Compound & Symmetry & Case & Theory & Remark & Density of states within about 0.4 eV of the Fermi level [states/eV per atom] \\
\hline
Ba3LaO4 & C2/m & neutral N interstitial, 32-atom cell & DFT (r2SCAN) & - & 0.125 \\
In3N2P & P3m1, #156 & - & optPBE-vdW & - & 0.079 \\
TiNbCoSi2 & C2/m, #12 & - & DFT-PBEsol & - & 0.626 \\
Ti2WCu & P4/mmm, #123 & - & BEEF-vdW & - & 1.012 \\
Mo3Si4C7 & R3m, #160 & Sb-on-Si substitution (site 2 of 4), x_Sb = 25% & DFT (r2SCAN) & - & 0.375 \\
In5Al2N3As4 & R3m, #160 & Mg-on-In substitution (site 5 of 5), 1 in every 15 substituted & hybrid DFT (HSE06) & - & 0.075 \\
Ni2Ge & P6_3/mmc, #194 & Pb-on-Ge substitution, 1 in every 12 substituted & DFT (r2SCAN) & - & 0.555 \\
Pt4Pd3Sb & C2/m, #12 & - & HSEsol & - & 0.649 \\
PtCu2Al & P4/mmm, #123 & neutral Al-on-Pt antisite, 32-site supercell & vdW-DF3-opt2 & - & 0.362 \\
Y8CP3S4 & R-3m, #166 & neutral Y vacancy defect (next to 3 P and 3 S), 32-site supercell & hybrid DFT (HSE06) & - & 0.163 \\
TiNi2 & P6_3/mmc, #194 & - & DFT (LDA) & - & 1.386 \\
Ta2NbMo5 & I4/mmm, #139 & Ti-on-Nb substitution, 1 in every 4 substituted & DFT (r2SCAN) & - & 0.599 \\
Ag6BiAsO8 & R3 & - & optB88-vdW & doubtful: it relaxed to a cell whose proportions differ from the given one's by over 8% & 0.569 \\
Sc2NiIn & P4/mmm, #123 & neutral C at an interstitial site, 32-site supercell & DFT (r2SCAN) & - & 0.527 \\
YAlSi & I4_1md, #109 & neutral Ar at an interstitial site, 30-site supercell & DFT (r2SCAN) & - & 0.309 \\
Ag7In3 & P-1, #2 & neutral Ag vacancy defect (site 1 of 4), 30-site supercell & DFT (r2SCAN) & - & 0.289 \\